DFT results

gas-phase ligand exchange SiH3N(CH3)2 + Al(C2H5)3 → SiH3CH2CH3 + Al(N(CH3)2)(C2H5)2 | transition-state theory with Eckart tunneling on PW6B95-D3(BJ)//ωB97X-D3(BJ) (remark: not checked against measurements; overstated, as the saddle lies below the reactants) | log10 of the rate constant in cm³ molecule⁻¹ s⁻¹ (100 °C, high-pressure limit) -17.1 | log10 of the rate constant in cm³ molecule⁻¹ s⁻¹ (200 °C, high-pressure limit) -17.1 | log10 of the rate constant in cm³ molecule⁻¹ s⁻¹ (300 °C, high-pressure limit) -16.9 | log10 of the rate constant in cm³ molecule⁻¹ s⁻¹ (400 °C, high-pressure limit) -16.8
180° ferroelectric domain wall parallel to (010) in the polar orthorhombic (Pca2_1) phase of HfO2, with the tetragonal pattern reversed and the polar layers shifted by half a cell, strained across the polar axis by 0% along a and +3% along b | DFT-PBEsol (remark: not checked against measurements; the cell's two walls differ) | wall energy 358.1 mJ/m² | barrier for the whole wall to move one step (with oxygen staying in its cation tetrahedron) 233.4 mJ/m²
reactant complex of the gas-phase reaction HfCpCl3 + Si(NH2)4 → Hf(NH2)Cl3 + Si(NH2)3(cyclo[CHCHCHCHCH]), singlet; second reactant: a molecular model of an amino group; surface modeled: silicon nitride | ωB97X-D3(BJ) | Hf-C distance (bond that the reaction breaks) 2.51 Å | Hf-C Mayer bond order (bond that the reaction breaks) 1.75 | Si-N distance (bond that the reaction breaks) 1.77 Å | Si-N Mayer bond order (bond that the reaction breaks) 1.03 | Hf-N distance (bond that the reaction forms) 2.40 Å | Hf-N Mayer bond order (bond that the reaction forms) 0.48
amorphous In-Ga oxide (In:Ga = 3:1), O atom (neighbours Ga at 1.80 Å (which has 4 O), In at 2.12 Å (6 O), In at 2.16 Å (5 O); 5.28 Å from the defect) at an O vacancy holding one H (charge 0; as H on metal; the missing O was bonded to 2 In and 2 Ga; nearest metals Ga at 2.0 Å, In at 2.3 Å, Ga at 2.4 Å, In at 2.4 Å and Ga at 3.4 Å) | LAK on r2SCAN geometries (remark: a learned potential made the glass; it may ionize in a larger cell; this form is never the stable one in HSE06) | net s spin on the atom (in its PAW sphere) 0.006 electrons | net p spin on the atom (in its PAW sphere) 0.052 electrons
gas-phase reaction AlEt3(C2H4) → AlEt3 + C2H4 | ωB97M(2)//PBE0-D3(BJ) (remark: this method missed its lab check; a ligand is only loosely held) | bond dissociation enthalpy at 298 K 32.7 kJ/mol
Mo(110), with half a layer of O in threefold hollows (2×1), C atom (bonded to 2 H and 2 C; 1.9 Å above the adsorbate-free surface's top heavy atom) of intact adsorbed 3-hexyne, coverage 0.89 per nm² | r2SCAN on r2SCAN+rVV10 geometries (remark: a bond of the surface opens) | Bader charge of C (ground state) 0.06 e | Bader charge of C (with the core hole, counting its charge) -1.05 e | adsorbate's gain of Bader electrons with the core hole (which overstates the charge transfer) 0.57
one N atom replacing one O atom in a-InGaZnO4 at a reduced density of 4.75 g/cm³, parent site O, CN = 3: Ga (1.82 Å), In (2.07 Å), In (2.17 Å) | HISS (remark: a learned potential made the glass; not checked against measurements, and a related check on crystals missed; one site in one model) | transition level below conduction band (+1/-1) 1.45 eV | transition level above valence band (+1/-1) 2.16 eV
gas-phase reaction SnCl4(SMe2) → SnCl4 + Me2S | CCSD(T)//PBE0-D3(BJ) (remark: not checked against measurements) | bond dissociation enthalpy at 298 K 42.4 kJ/mol
quartz (silica) (P3221), complex formed by substitutional phosphorus on the silicon site and substitutional germanium on the silicon site (P_Si–Ge_Si), charge 0, spin 1/2, about C1 symmetry, nucleus: P with 4 O at 1.49 to 1.55 Å, part of the defect, 3.17 Å from the atom with the most spin | PBEsol on HSE06 geometries (remark: this charge is never the stable one; the isotropic part lacks core polarization; in a test radical the isotropic part was over 25% off the all-electron value) | isotropic ³¹P hyperfine coupling a 20.6 MHz | axial ³¹P hyperfine coupling b (A∥ = a + 2b) 5.61 MHz
alpha-silicon nitride (P31c), substitutional niobium on the silicon site (Nb_Si), Wyckoff position 6c, coordinated by 4 N at an average distance of 1.74 Å | DD-RSH-CAM (remark: less sure for a partly filled d or f shell; the carriers may be the host's own; a charge may not be stable; this method missed its lab check) | transition level above valence band (-3/-4) 6.85 eV | transition level below conduction band (-3/-4) 0.40 eV
tetragonal Al4Ca (I4/mmm), 0.2 at% Al above stoichiometry | RPBE + dilute-defect thermodynamics (remark: the same calculation in r2SCAN missed its lab check on diffusion in compounds; a lower path may exist) | effective activation energy at 300 °C of diffusion by the Ca vacancy, formation plus migration (in the basal plane) 2.54 eV | effective activation energy at 300 °C of diffusion by the Al antisite-vacancy pair, formation plus migration (in the basal plane) 1.61 eV | effective activation energy at 300 °C of diffusion by the divacancy, formation plus migration (in the basal plane) 2.24 eV | effective activation energy at 300 °C of diffusion by the Ca interstitial, formation plus migration (in the basal plane) 5.24 eV
amorphous Ga2O3, Ga atom (neighbours O at 1.84, 1.85 and 1.87 Å; nearest metal Ga at 2.73 Å; 1.8 Å from the defect) with the most spin in its sphere at an O vacancy holding one H (charge 0; as H on metal; the missing O was bonded to 3 Ga; nearest metals Ga at 1.7 Å, Ga at 1.8 Å, Ga at 1.9 Å, Ga at 3.3 Å and Ga at 3.3 Å) | HSE06 on r2SCAN geometries (remark: a learned potential made the glass; this form is never the stable one in HSE06) | net s spin on the atom (in its PAW sphere) 0.147 electrons | net p spin on the atom (in its PAW sphere) 0.125 electrons | net d spin on the atom (in its PAW sphere) 0.009 electrons
bcc Mo(110) / MnP-type PdSi(010) junction, sequence from the lowest layer up, 15:3 near-coincidence of surface cells, strains within 2.6%, 2° rotation between one crystal's close-packed rows and the next's | LAK + Landauer transport (remark: the same calculation in r2SCAN missed its lab check on sharp joins of pure metals; an idealized interface; may not be converged) | specific resistance 2.65 fΩ m² | mean electron reflection probability (incident from the lower Mo) 78.4 % | mean electron reflection probability (incident from the upper PdSi) 51.6 % | Landauer conductance per area 0.2448 ×10¹⁵ S/m²
the gas-phase reaction HfEt(OMe)3 → HfH(OMe)3 + C2H4 | r2SCAN-D4//PBE0-D3(BJ) (remark: not checked against measurements) | activation enthalpy at 298 K (one step) 139.5 kJ/mol
reaction Ru(PhEt)(chd)* → Ru(PhEt)* + chd* on Ru(0001) precovered with 5.0 O per nm², 1.59 nm² cell, PhEt: ethylbenzene, chd: 1,3-cyclohexadiene | harmonic transition-state theory on optB88-vdW//rev-vdW-DF2 (remark: the same calculation in rev-vdW-DF2 missed its lab check on clean surfaces' barriers; DFT didn't follow the whole path; may be too fast, as any rise to the separated fragments isn't counted) | log10 of the forward rate constant in s⁻¹ (200 °C) -24.5 | log10 of the forward rate constant in s⁻¹ (300 °C) -17.7 | log10 of the forward rate constant in s⁻¹ (400 °C) -12.9 | log10 of the reaction probability per collision from the gas (300 °C, if the layer doesn't block it) -20.6
cubic nickel monoaluminide (Pm-3m), [1-10]-oriented step edge on the (110) face, unreconstructed single-layer step, vicinal (2 2 -1) surface, terrace width 5.7 Å, most stable edge termination in PBEsol at mid-range chemical potentials, lowest-coordinated atom 7-fold Al, excess of 0.5 Al atoms per period relative to bulk plus terraces | DFT-PBEsol | lowering of the step energy by relaxation (per period) 20 meV | number of missing neighbours per period (within 2.98 Å, beyond the terraces') 4 | step period 4.05 Å | step height 2.02 Å
proton sitting on O at the 180° domain wall parallel to (100) in the polar orthorhombic Pca2₁ phase of HfO2, unflipped tetragonal distortion, zero polar-layer shift across the wall, q = +1, defect at x = 0.25, y = 0.75, z = 0.25 of the nonpolar parent cell, 3-fold O site, areal density 1/(51 Å²) on the wall | LDA on r2SCAN+rVV10 geometries (remark: not checked against measurements; the fixed cell favours places midway through a step; uncorrected for its images' field, which can attract the wall) | binding energy to the wall (positive if they attract) 0.016 eV
SiHCH3* → CH3* + SiH* reaction on silicon-terminated PtSi(011) (axes b < a < c) | r2SCAN+rVV10//rev-vdW-DF2 (remark: the same calculation in rev-vdW-DF2 missed its lab check; a stray imaginary mode, so a lower structure may lie near) | activation barrier from the adsorbed reactant 1.10 eV
Co_2 on unpassivated Si(100) p(2×2) (buckled-dimer reconstruction), no reaction with the surface | HSE06+D3(BJ)//r2SCAN+rVV10 (remark: the same calculation in r2SCAN+rVV10 missed its lab check; an atom lies within the surface; the program warned about an electronic state; the flat form isn't level) | energy of the heaped or upright form less the flat-lying form -0.31 eV
the gas-phase dissociative ionization e⁻ + BCl2(OSiMe3) → BCl(OSiMe3) + Cl⁺ + 2 e⁻ | PBE0-D3(BJ)//ωB97X-D3(BJ) (remark: not checked against measurements) | thermochemical threshold energy at 0 K 18.06 eV
pair of neutral Mo and Hf atoms in vacuum, ΔE = E_pair − ΣE_atom, lowest electronic state identified | scalar-relativistic ωB97M-V (remark: not checked against measurements; lacks spin-orbit coupling, which matters here) | interaction energy (1.1 Å apart) 125.6 eV | interaction energy (1.2 Å apart) 75.55 eV | interaction energy (1.3 Å apart) 44.84 eV | interaction energy (1.4 Å apart) 25.85 eV | interaction energy (1.5 Å apart) 14.25 eV | interaction energy (1.6 Å apart) 7.419 eV
free-standing wz-AlN(0001) (bulk space group P6_3mc, thickness of 6 cation layers), 2 by 2 cell, the positive face taking up 3 Cl⁻ and the negative face the same number of H⁺ for every 33 Å² | LDA on r2SCAN+rVV10 geometries (remark: not checked against measurements) | surface energy (mean of both faces, relative to the crystal and free HCl at 0 K) -0.02 J/m2 | energy relative to the bulk wurtzite (P63mc) phase and free HCl at 0 K -3.8 meV per cation | energy change from the bare film (per pair of charges put on the faces, taking up HCl, negative if favorable) -5.176 eV
the gas-phase dissociative electron attachment e⁻ + ZrCl2(NEtMe) → ZrCl(NEtMe) + Cl⁻ | r2SCAN-D4//ωB97X-D3(BJ) (remark: not checked against measurements; a ground state's spin is unsure) | thermochemical threshold energy at 0 K 1.81 eV
an O vacancy in amorphous Ga-Zn oxide (Ga:Zn = 2:1), 168-atom sample no. 6 | DFT-r2SCAN (remark: a learned potential made the glass; not checked against measurements) | mean energy over all O sites, relative to the most stable form found (charge +2, each only locally relaxed) 1.64 eV | standard deviation of the energy over all O sites (charge +2, each only locally relaxed) 0.76 eV
the gas-phase dissociative electron attachment e⁻ + GeH2Et2 → GeH2Et⁻ + C2H5 | B2GP-PLYP-D3(BJ)//ωB97X-D3(BJ) (remark: not checked against measurements) | thermochemical threshold energy at 0 K 1.78 eV
gas-phase reaction GeF2(OH)2 → GeF2(OH) + OH | a collision-limit estimate on ωB97M-V//PBE0-D3(BJ) (remark: not checked against measurements) | log10 of an upper bound on the high-pressure rate constant in s⁻¹ (200 °C) -28.8 | log10 of an upper bound on the high-pressure rate constant in s⁻¹ (300 °C) -20.5 | log10 of an upper bound on the high-pressure rate constant in s⁻¹ (400 °C) -14.8
clean Cu(111), ordered monolayer of the alcohol C18H38O (R-OH → RO* + ½ H2, R = octadecyl) | BEEF-vdW on rev-vdW-DF2 geometries (remark: not checked against measurements; a small difference, which magnifies errors) | reaction energy per added molecule (on going from 3.64 to 4.55 per nm², negative if favourable) -0.2 eV | reaction energy per added molecule (on going from 4.55 to 5.21 per nm², negative if favourable) 1.5 eV
bare TiN(100), C atom (bonded to 3 H and N; one of 6 alike) of intact adsorbed HfCp(NMe2)3, coverage 0.86 per nm² | r2SCAN ΔSCF on r2SCAN+rVV10 geometries (remark: not checked against measurements; the hole is probably overscreened in this small cell) | core-level C 1s binding-energy shift (relative to C bonded to 3 H and N in gaseous HfCp(NMe2)3, after adding the adsorbate-free surface's work function) -1.85 eV | final-state (screening) part of the C 1s shift (relative to C bonded to 3 H and N in gaseous HfCp(NMe2)3, after adding the adsorbate-free surface's work function) -2.24 eV
hydrogen interstitial (H_i) in a-In-Ga-Zn-O with In:Ga:Zn = 1:1:4, mean value over the sites | DFT-HSE06 (remark: a learned potential made the glass; not checked against measurements; in r2SCAN it would probably ionise first at some sites) | lowest single-hop barrier (charge -1, H moves among the metals) 0.72 eV
clean α-Al2O3(0001) surface, Hf atom (bonded to 4 Cl, and to 3 O of the surface) of intact adsorbed HfCl4, adsorbate coverage of 0.73 per nm² | r2SCAN on r2SCAN+rVV10 geometries (remark: at best metastable, as a reacted form is lower) | Bader charge of Hf (ground state) 2.50 e | Bader charge of Hf (with the core hole, counting its charge) 2.52 e | adsorbate's gain of Bader electrons with the core hole (which overstates the charge transfer) 0.42
Co/Si-terminated CoSi(100) with adsorbed CH3CH | rev-vdW-DF2 | net Bader charge on the adsorbate -0.79 e | work function change on adsorption (one adsorbate per 1.17 nm²) -0.39 eV | highest harmonic wavenumber of the adsorbate 3024 cm-1
gas-phase dissociation i-C3F7⁺ → CF3CF⁺ + CF3, parent molecule: heptafluoroisopropyl radical | ωB97M-V//ωB97X-D3(BJ) (remark: not checked against measurements) | dissociation energy at 0 K 4.18 eV